First-principles data

We ran PBEsol ΔSCF on r2SCAN+rVV10 geometries on an O atom (in C2H5O; bonded to C, and to Si of the surface) of reacted Si(OEt)4 (split into C6H15FO3Si (with F from the slab, with no bond to the surface) and C2H5O (on Si)) on F-terminated Si(100)-(2×1) (one F per dimer atom) (adsorbate coverage of 0.85 per nm²) (remark: not checked against measurements; other products may be lower) and found that its O 1s core-level shift relative to O bonded to C and Si in gas-phase TEOS is -0.31 eV.